We ran HSE06 on r²SCAN geometries on a Ga atom (bonded to 5 O; 3.92 Å from the defect) at an O vacancy holding two H (charge 0; as two H on metals; the missing O was bonded to 1 In and 2 Ga; nearest metals Ga at 2.0 Å, Ga at 2.0 Å, In at 2.4 Å, Zn at 2.9 Å and Zn at 3.0 Å) in amorphous InGaZnO4 (remark: such values missed their lab check; a learned potential made the glass) and found that its ⁷¹Ga quadrupole coupling constant (C_Q) is 20.8 MHz.